Calculated properties

When the CH$_{3}$C(O)CCHC(CCH)CH(C)CH$_{2}$/Ru(10$\bar{1}$5) adsorption system is calculated with r2SCAN+rVV10//rev-vdW-DF2 (remark: the same calculation in rev-vdW-DF2 missed its lab check), the reaction energy to form it from the gases CH$_{4}$, H$_{2}$O and H$_{2}$ is 9.72 eV.
We ran optB88-vdW//rev-vdW-DF2 on BF(ads) on B-precovered Mo(321) with an B areal density of 23.4 × 10^14 cm⁻² (1.11 nm² cell) (remark: the same calculation in rev-vdW-DF2 missed its lab check on clean surfaces; the layer has a lower arrangement that the search missed) and found that its reaction energy to form it from the gases BH$_{3}$, HF and H$_{2}$ is -2.41 eV and its change in adsorption energy relative to the clean surface (positive = weaker binding) is 0.29 eV.